Simulation summary

Crystal & Symmetry & System & Method & Remark & Energy of formation [eV] \\
\hline
Pd$_2$Sc$_3$Ge$_4$ & C2/m, #12 & neutral V$_{Pd}$, 27-atom host supercell, chemical potentials taken from the elemental phases & HSE06 & doubtful: it includes the strain energy of another functional's geometry & 1.81 \\
MoRh2Al & P4/mmm & neutral O interstitial, 32-atom cell, from the pure elements & PBEsol & - & 0.69 \\
Ba$_8$Sb$_4$OH$_2$ & I4/mmm, #139 & neutral V$_{H}$, 30-atom host supercell, chemical potentials taken from the elemental phases & r2SCAN & - & 1.08 \\
Ge$_3$Si$_2$C$_3$ & Fmm2, #42 & neutral C$_{Ge}$ (next to 2 Ge and 2 Si), 40-atom host supercell, chemical potentials taken from the elemental phases & MS2 & doubtful: it includes the strain energy of another functional's geometry & -1.23 \\
Y$_2$CaTe$_3$ & P-3m1, #164 & neutral Te$_{Ca}$, 24-atom host supercell, chemical potentials taken from the elemental phases & MS0 & doubtful: it includes the strain energy of another functional's geometry & 2.29 \\
Ga$_2$PtCo$_2$IrMn$_2$ & P-4m2, #115 & neutral Ir$_{Co}$ (site 2 of 2), 32-atom host supercell, chemical potentials taken from the elemental phases & PET-OMat-S (machine-learned potential) & - & -0.21 \\
YPtPdIn & P63mc & neutral Pd interstitial, 32-atom cell, from the pure elements & optB88-vdW & doubtful: it includes the strain energy of another functional's geometry & -0.08 \\
AlZr$_4$N$_2$ & Cmcm, #63 & neutral V$_{Zr}$ (3-fold site), 28-atom host supercell, chemical potentials taken from the elemental phases & HSE06 & doubtful: it includes the strain energy of another functional's geometry & 2.76 \\
BiSc$_2$SbTe$_6$ & Cm, #8 & neutral Sc$_{i}$, 30-atom host supercell, chemical potentials taken from the elemental phases & LDA & doubtful: it includes the strain energy of another functional's geometry & -1.72 \\
Zr$_3$N$_2$ & R-3c, #167 & neutral N$_{i}$, 30-atom cell, N-rich growth conditions & r2SCAN & - & -3.47 \\
Al$_3$In$_2$N$_5$ & I-4m2, #119 & neutral O$_{i}$, 50-atom host supercell, chemical potentials taken from the elemental phases & MACE-MPA-0 (machine-learned potential) & - & 0.33 \\
LuNi4Cd & F-43m & neutral Ni-on-Cd antisite, 24-atom cell, from the pure elements & PBEsol & - & 0.88 \\
WMo7 & P4/mmm & neutral Mo vacancy (site 1 of 4), 32-atom cell, W-rich & PBEsol & doubtful & 2.94 \\
Zr$_5$N$_5$O$_2$ & C2/m, #12 & neutral C$_{i}$, 36-atom host supercell, chemical potentials taken from the elemental phases & PBEsol & - & 2.42 \\
HfPbSc$_2$O$_6$ & R3, #146 & neutral Hf$_{Pb}$, 40-atom host supercell, chemical potentials taken from the elemental phases & MACE-MPA-0 (machine-learned potential) & - & -4.09 \\
NiTi$_4$Zr$_3$Si$_8$ & Pm, #6 & neutral Ni$_{i}$, 32-atom host supercell, chemical potentials taken from the elemental phases & PBEsol & - & -0.56 \\